Computed values

| Formula | Case | Method | Remark | Result |
|---|---|---|---|---|
| isolated slab with 8 metal-atom layers built from bulk ferroelectric Pca21 ZrO2 in the (011) orientation | in-plane lattice biaxially strained by +1.5%, c is the polar axis, negative face decorated with H⁺ and positive face with OH⁻, each at 1 per 39 Å² | r2SCAN+rVV10 | not checked against measurements | ⟨q_Bader⟩ of cations in cation layer 7 (numbered from the surface that P points to) 2.69 e; ⟨q_Bader⟩ of cations in cation layer 8 (numbered from the surface that P points to) 2.62 e |
| vacuum-separated Hf0.5Zr0.5O2 (-111) slab containing 10 cation layers and constructed from the monoclinic structure (space group P21/c) | Hf/Zr/Hf/Zr plane sequence, bare faces | r2SCAN+rVV10 | not checked against measurements | mean QTAIM charge of the cations in cation plane 7 from the surface with the higher vacuum level 2.67 e; mean QTAIM charge of the cations in cation plane 8 from the surface with the higher vacuum level 2.66 e; mean QTAIM charge of the cations in cation plane 9 from the surface with the higher vacuum level 2.67 e; mean QTAIM charge of the cations in cation plane 10 from the surface with the higher vacuum level 2.63 e |